Mo4S3Se5 [P3m1] (P3m1 order with 10% unlike pairs) was studied in PBE+D3(BJ), where its E_rel (reference: P3m1 ordering, 15% unlike pairs) equals 1.479 meV atom⁻¹.